First-principles data

methylated amorphous SiO2 (a model of SiOCH), with 2.8 Si-CH3 and 1.4 OH per nm², carrying the product of O-H* + Ru(dmbd)(CO)3 → O-Ru(CO)3(dmbd·H)*, H2 adsorbed, in-plane cell area 1.45 nm² by transition-state theory on HSE06-D3(BJ)//r²SCAN+rVV10 (remark: not checked against measurements; one patch of a glass that a learned potential made; the slab may have a lower form) -> log10 of the rate constant of molecular desorption in s⁻¹ (150 °C) 12.7, log10 of the rate constant of molecular desorption in s⁻¹ (250 °C) 12.7, log10 of the rate constant of molecular desorption in s⁻¹ (350 °C) 12.6, log10 of the rate constant of molecular desorption in s⁻¹ (450 °C) 12.6
clean W(110), Mo(CO)6 adsorbed on a full inhibitor layer of ethanethiol (bound by EtSH → C2H5S* + ½ H2; 6.1 per nm²), less one molecule per cell,, in-plane cell area 1.48 nm² by transition-state theory on optB88-vdW//r²SCAN+rVV10 (remark: not checked against measurements; with estimated vibrations) -> log10 of the rate constant of molecular desorption in s⁻¹ (150 °C) 12.9
bare Mo(110), tricarbonyl(trimethylenemethane)ruthenium adsorbed on a full inhibitor layer of acetylacetone (enol) (bound by Hacac → C5H7O2* + ½ H2; 3.3 per nm²), 1.54 nm² cell by transition-state theory on r²SCAN+rVV10 (remark: not checked against measurements; with estimated vibrations) -> log10 of the rate constant of molecular desorption in s⁻¹ (150 °C) 12.4
bare Ru(0001), tetrakis(dimethylamido)hafnium adsorbed on a full inhibitor layer of ethanethiol (bound by EtSH → C2H5S* + ½ H2; 6.3 per nm²), less one molecule per cell,, 1.57 nm² cell by transition-state theory on r²SCAN+rVV10 (remark: not checked against measurements; with estimated vibrations) -> log10 of the rate constant of molecular desorption in s⁻¹ (150 °C) 12.6
amorphous HfO2 with 6.7 OH per nm², full inhibitor layer of pyridine (bound by pyridine → pyridine*), 1.19 nm² cell, 1.7 molecules per nm² by transition-state theory on rev-vdW-DF2//r²SCAN+rVV10 (remark: r2SCAN+rVV10 missed its lab check on layers' densities and losses; one more molecule would fit; one patch of a glass that a learned potential made; this layer may not form) -> log10 of the rate constant of molecular desorption in s⁻¹ (150 °C) 9.6, log10 of the rate constant of molecular desorption in s⁻¹ (250 °C) 11.0, log10 of the rate constant of molecular desorption in s⁻¹ (350 °C) 12.0, log10 of the rate constant of molecular desorption in s⁻¹ (450 °C) 12.6
clean (100)-oriented TiN surface, HfCl4 adsorbed on a full inhibitor layer of butylphosphonic acid (bound by BuPO3H2 → PC4H10O3* + ½ H2; 5.6 per nm²), in-plane cell area 1.78 nm² by transition-state theory on optB88-vdW//r²SCAN+rVV10 (remark: not checked against measurements; its electronic state is in doubt; with estimated vibrations) -> log10 of the rate constant of molecular desorption in s⁻¹ (150 °C) 12.6
amorphous Al2O3 with 7.2×10¹⁴ OH/cm², tricarbonyl(trimethylenemethane)ruthenium adsorbed on a full inhibitor layer of butylphosphonic acid (bound by BuPO3H2 + OH* → PC4H10O3* + H2O; 5.4 per nm²), in-plane cell area 1.11 nm² by transition-state theory on r²SCAN+rVV10 (remark: not checked against measurements; one patch of a glass that a learned potential made; the reference layer relaxed to a lower form; the slab has a lower form; with estimated vibrations) -> log10 of the rate constant of molecular desorption in s⁻¹ (150 °C) 12.1
OH/NH-covered β-Si3N4(0001), with 6.0 OH nm⁻² and 6.0 NH nm⁻², tricarbonyl(trimethylenemethane)ruthenium adsorbed on a full inhibitor layer of bis(dimethylamino)dimethylsilane (bound by SiMe2(NMe2)2 + H* → SiC4H12N* + C2H7N; 2.0 per nm²), in-plane cell area 1.50 nm² by transition-state theory on optB88-vdW//r²SCAN+rVV10 (remark: not checked against measurements; the slab has a lower form; with estimated vibrations) -> log10 of the rate constant of molecular desorption in s⁻¹ (150 °C) 12.1